Computed values

BLYP predicts that molybdenum antimonide (space group Im3̄m, cubic) has a magnetic moment of 0.00 μB per atom.